Computed values

* the transition state in the aqueous cleavage of the Ge-H bond of GeH(GeH3)2-H (a cluster model of germanium) by HF2⁻, no further explicit waters, etchant at 1 mol/L, direct path with no adduct; at this point: Ge-F forms, Ge-H breaks and H transfer: ωB97M-V/SMD//B3LYP-D4 Ge-H Wiberg bond order (bond to the leaving group) 0.27, intrinsic atomic orbital charge on the central Ge 0.51 e, intrinsic atomic orbital charge on the leaving H -0.27 e, Ge-F Wiberg bond order (forming bond) 0.42
* second transition state in the aqueous cleavage of the Ge-H bond of Ge(SiH3)F2-H (a cluster model of SiGe) by HF2⁻, 3 further explicit waters, etchant at 1 mol/L, associative path; at this point: Ge-F forms and 2 H transfers: ωB97M-V/SMD//B3LYP-D4 Ge-H Wiberg bond order (bond to the leaving group) 0.87, intrinsic atomic orbital charge on the central Ge 1.14 e, intrinsic atomic orbital charge on the leaving H -0.15 e, Ge-F Wiberg bond order (forming bond) 0.27
* GeH₂(GeH₃)-H(aq), initial state, bond at the dash not yet attacked: ωB97M-V/SMD//B3LYP-D4 Ge-H Wiberg bond order (bond to the leaving group) 0.97, intrinsic atomic orbital charge on the central Ge 0.27 e, intrinsic atomic orbital charge on the leaving H -0.09 e, HOMO energy -9.832 eV, LUMO energy (may be a diffuse state) 1.434 eV
* intermediate in the aqueous cleavage of the Ge-H bond of Ge(OH)3-H by water, 3 further explicit waters, in pure water, associative path; at this point: adduct: ωB97M-V/SMD//B3LYP-D4 Ge-H Wiberg bond order (bond to the leaving group) 0.86, intrinsic atomic orbital charge on the central Ge 1.45 e, intrinsic atomic orbital charge on the leaving H -0.14 e